The band of the Si-N stretch of NH2 bonded to Si (mixed with the motion of the slab's own bonds; 2 modes per cell) at the reacting site before the step N-H* + SiMe3(NMe2) → N-SiMe2(NMe2)* + CH4 on β-Si3N4(0001) with 6.0 NH2 and 6.0 NH per nm² (1.5 nm² cell) was studied in PBEsol (remark: not checked against measurements), where its infrared intensity per cell for polarization perpendicular to the surface equals 34 km/mol.
Within rev-vdW-DF2, the band of the umbrella of CH3 bonded to C (one mode per cell) at the reacting site after the step Si-H* + Si(nPr)(OMe)3 → Si-Si(nPr)(OMe)2* + MeOH on Si(100)-(2×1):H with one H bonded to each Si of every dimer (1.2 nm² supercell) (remark: not checked against measurements; the product may have lower forms) is found to have an infrared intensity per cell for polarization perpendicular to the surface of 0.7 km/mol.
The band of the skeletal bend at Si bonded to two C, N and O (mixed with the Hf-O stretch of O bonded to Hf and Si; the higher in wavenumber of 2 such; one mode per cell) at the reacting site after the step O-H* + SiMe2(NMe2)2 → O-SiMe2(NMe2)* + HNMe2 on hydroxylated m-HfO2(-111) (2.3 terminal OH and 2.3 μ-OH per nm²) (1.3 nm² supercell) was studied in PBEsol (remark: not checked against measurements; the product may have lower forms; less sure, as it couples to atoms that were held; rough, from few k-points), where its integrated IR absorption intensity per cell, summed over both in-plane polarisations equals 11 km/mol.
Within PBEsol, the band of the C-H stretch of CH bonded to two C and Ru (4 modes per cell) at the reacting site after the step O-H* + Ru(EtCp)(dmpd) → O-Ru(EtCp)* + Hdmpd (dmpd = 2,4-dimethylpentadienyl) on low-cristobalite SiO2(101) (single-silanol coverage: 4.9 nm⁻²) (1.6 nm² supercell) (remark: not checked against measurements; the product may have lower forms) is found to have an infrared intensity per cell for polarization perpendicular to the surface of 2.2 km/mol.
Within r²SCAN+rVV10, the band of the bend of SiH bonded to three C (mixed with the motion of the slab's own bonds; skeletal bend at C bonded to four Si; the 2nd highest in wavenumber of 3 such; 8 modes per cell) at the reacting site after the step SiH4(g) → SiH3* + H* (at two bonded surface atoms (bare Si and bare C)) on 4H-SiC(11-20) covered with hydrogen except at the reacting site (1.1 nm² supercell) (remark: not checked against measurements; the product may have lower forms; less sure, as it couples to atoms that were held) is found to have an infrared intensity per cell for polarization perpendicular to the surface of 22 km/mol.
Within PBEsol, the band of the rock of CH3 bonded to N (mixed with the rock of CH3 bonded to C; skeletal bend at N bonded to two C and Hf; the 3rd highest in wavenumber of 3 such; one mode per cell) at the reacting site after the step N-H* + Hf(NEtMe)4 → N-Hf(NEtMe)3* + HNEtMe on NH2/H-terminated AlN(10-10) (one NH2 on each surface Al, one H on each surface N) (0.9 nm² supercell) (remark: not checked against measurements; the product may have lower forms) is found to have an infrared intensity per cell for polarization perpendicular to the surface of 4.5 km/mol.
The band of the bend of OH bonded to two In (one mode per cell) at the reacting site before the step O-H* + MoO2Cl2 → O-MoO2Cl* + HCl on hydroxylated bixbyite In2O3(111), with 3.4 bridging OH per nm² (1.8 nm² cell) was studied in rev-vdW-DF2 (remark: not checked against measurements), where its infrared intensity per cell for polarization perpendicular to the surface equals 0.2 km/mol.
Within r²SCAN+rVV10, the band of the bend of OH bonded to two Al (the 4th highest in wavenumber of 6 such; one mode per cell) on amorphous Al2O3 slab bearing 7.2 OH per square nanometer of surface (1.1 nm² supercell) (remark: not checked against measurements; one small patch, and a learned potential made the glass) is found to have an infrared intensity per cell for polarization perpendicular to the surface of 62 km/mol.
The band of the O-H stretch of OH bonded to Ge (one mode per cell) at the reacting site after the step O-H* + Hf(NEtMe)4 → O-Hf(NEtMe)3* + HNEtMe on Ge(100)-2×1 saturated with one OH and one H per dimer (OH groups aligned on one side of the row) (1.3 nm² supercell) was studied in rev-vdW-DF2 (remark: not checked against measurements; the product may have lower forms), where its infrared intensity per cell for polarization perpendicular to the surface equals 3.7 km/mol.